Simulation summary

With PET-OMAD-S (machine-learned potential), we obtain for B2 N1 P1 (Pmc2$_1$, no. 26) a ΔE$_{mix}$ vs. P63mc BN and P63mc BP of 437.1 meV atom⁻¹.

With r²SCAN+rVV10, we obtain for B4P3N (Cm) (remark: doubtful: it includes the strain energy of another functional's geometry) a ΔE$_{mix}$ vs. P63mc BN and P63mc BP of 375.4 meV atom⁻¹.